Ba2Pd3In (R-3m) by DFT-r2SCAN => DOS within ~0.4 eV of EF 0.574 states/eV per atom